compound & symmetry & functional & density of states N(E) averaged over approximately E$_{F}$ ± 0.4 eV [states/eV per atom] & spin polarization around the Fermi energy [%] & largest local spin magnetic moment μ$_{spin}$ [μ_B] \\
\hline
CoNiCu$_{3}$ & Cm, #8 & r2SCAN & 0.567 & -49.10 & 1.966 \\